Calculated properties

CH3 adsorbed on TiN(111), with a full layer of NH in the places of the next N (coverage 1.08 per nm², intact) was studied in RPBE (remark: an idealized termination; at best metastable, as a reacted form is lower in r2SCAN+rVV10; a bond of the surface opens), where its d_min(C_ads-N_surf) equals 1.45 Å. Within r²SCAN+rVV10, adsorbed CF2 on θ-phase TaN(0001) with every next-layer N site taken by NH (intact molecule, surface coverage 1.12 nm^-2) (remark: an idealized termination; at best metastable, as a reacted form is lower in r2SCAN+rVV10; a bond of the surface opens) is found to have a d_min(C_ads-N_surf) of 1.25 Å and a largest-magnitude change in C-F bond length on adsorption (signed) of 0.028 Å.